First-principles data

formula	space group	case	functional	remark	result	experiment
Ni1 Pd1	#187	-	EAM (force field)	without LO-TO splitting	highest zone-center phonon 248 cm-1	-
HfTiO4	Pmmm	+2% biaxial strain in the (001) plane, other dimensions held	DFT (PBEsol)	-	calculated band gap 1.81 eV	HfTiO4 (orthorhombic, Pbcn): optical gap = 3.42 eV (film, as deposited, indirect allowed transition, XPS Hf:Ti 0.48:0.52, optical absorption)
SbTaAs2F2	P-6m2	-	PBE+D3(BJ)	-	volume 17.6 Å³/atom	-
Nb1 O10 P2 Ta1	#6	-	DFT (PBE)	-	mean distance from the P site to its 5 nearest neighbours 1.719 Å	-